Computed values

Compound  Space group  Functional  Calculated band gap Eg [eV]
C16H17NO4  P2_1  HSE  4.53